Compound	Space group	Theory	Result
monoclinic Ba2AuN2	C2/c	r²SCAN	mean onsite force constant of the barium atoms 77 N/m; mean onsite force constant of the gold atoms 28 N/m; mean onsite force constant of the nitrogen atoms 271 N/m
tetragonal CuGaI4	I-4	r²SCAN+rVV10	mean onsite force constant of the copper atoms 50 N/m; mean onsite force constant of the gallium atoms 141 N/m; mean onsite force constant of the iodine atoms 75 N/m
tetragonal Tl2CdSnS4	I-42m	r²SCAN+rVV10	mean onsite force constant of the thallium atoms 28 N/m; mean onsite force constant of the cadmium atoms 88 N/m; mean onsite force constant of the tin atoms 227 N/m; mean onsite force constant of the sulfur atoms 101 N/m
monoclinic cesium peroxodisulfate	P2_1/c	r²SCAN	mean onsite force constant of the cesium atoms 31 N/m; mean onsite force constant of the sulfur atoms 1250 N/m; mean onsite force constant of the oxygen atoms 362 N/m
monoclinic Tl2Sr3I8	C2/m	r²SCAN+rVV10	mean onsite force constant of the thallium atoms 22 N/m; mean onsite force constant of the strontium atoms 67 N/m; mean onsite force constant of the iodine atoms 36 N/m
cubic Ba2ScIrO6	Fm-3m	r²SCAN	mean onsite force constant of the barium atoms 105 N/m; mean onsite force constant of the scandium atoms 187 N/m; mean onsite force constant of the iridium atoms 659 N/m; mean onsite force constant of the oxygen atoms 160 N/m
monoclinic Ag2CdSiTe2Se2	C2	r²SCAN+rVV10	mean onsite force constant of the silver atoms 53 N/m; mean onsite force constant of the cadmium atoms 71 N/m; mean onsite force constant of the silicon atoms 198 N/m; mean onsite force constant of the tellurium atoms 119 N/m; mean onsite force constant of the selenium atoms 128 N/m
Ba2MgZrSe5	Cmc21	r²SCAN+rVV10	mean onsite force constant of the barium atoms 72 N/m; mean onsite force constant of the magnesium atoms 103 N/m; mean onsite force constant of the zirconium atoms 120 N/m; mean onsite force constant of the selenium atoms 92 N/m
rhombohedral SrCaSeS	R3m	r²SCAN+rVV10	mean onsite force constant of the strontium atoms 90 N/m; mean onsite force constant of the calcium atoms 78 N/m; mean onsite force constant of the selenium atoms 87 N/m; mean onsite force constant of the sulfur atoms 82 N/m
orthorhombic Y2Te2S	Ibam	r²SCAN+rVV10	mean onsite force constant of the yttrium atoms 107 N/m; mean onsite force constant of the tellurium atoms 82 N/m; mean onsite force constant of the sulfur atoms 119 N/m
orthorhombic BaAu2GeS4	I222	r²SCAN+rVV10	mean onsite force constant of the barium atoms 47 N/m; mean onsite force constant of the gold atoms 119 N/m; mean onsite force constant of the germanium atoms 248 N/m; mean onsite force constant of the sulfur atoms 142 N/m
C2H14CuF8N2O4V2	P-1	r²SCAN+U+rVV10	mean onsite force constant of the nitrogen atoms 1001 N/m; mean onsite force constant of the hydrogen atoms 250 N/m; mean onsite force constant of the copper atoms 236 N/m; mean onsite force constant of the vanadium atoms 569 N/m; mean onsite force constant of the carbon atoms 856 N/m; mean onsite force constant of the oxygen atoms 426 N/m